Computed values

Formula & Symmetry & Method & Result \\
\hline
Y$_{5}$PdIn$_{4}$ & P4/mmm & r²SCAN & mean Bader charge (Y) 1.45 e; mean Bader charge (Pd) -1.78 e; mean Bader charge (In) -1.37 e \\
Sc$_{2}$Al & I4/mmm & r²SCAN & mean Bader charge (Al) -1.55 e \\
ordered Mg$_{0.75}$Zn$_{0.25}$Ga$_{3}$ & P4/mmm & r²SCAN & mean Bader charge (Mg) 1.58 e; mean Bader charge (Zn) 0.12 e; mean Bader charge (Ga) -0.40 e \\
MnP-type RhSb & - & r²SCAN & mean Bader charge (Rh) -0.47 e; mean Bader charge (Sb) 0.47 e \\
Ba$_{6}$Cu$_{2}$N & P2$_{1}$/c & r²SCAN & mean Bader charge (Ba) 0.86 e; mean Bader charge (Cu) -1.66 e; mean Bader charge (N) -1.87 e \\
C$_{28}$H$_{30}$O$_{2}$S$_{2}$ & P$\bar{1}$ & r2SCAN+rVV10 & mean Bader charge (C) 0.05 e; mean Bader charge (H) 0.01 e; mean Bader charge (O) -1.18 e; mean Bader charge (S) 0.28 e \\
C$_{12}$H$_{9}$NO$_{3}$ & P$\bar{1}$ & r2SCAN+rVV10 & mean Bader charge (C) 0.04 e; mean Bader charge (H) 0.14 e; mean Bader charge (O) -0.72 e; mean Bader charge (N) 0.37 e \\
Zr$_{2}$Ir$_{3}$Ga$_{9}$ & Cmcm & r²SCAN & mean Bader charge (Zr) 1.52 e; mean Bader charge (Ir) -1.57 e; mean Bader charge (Ga) 0.19 e \\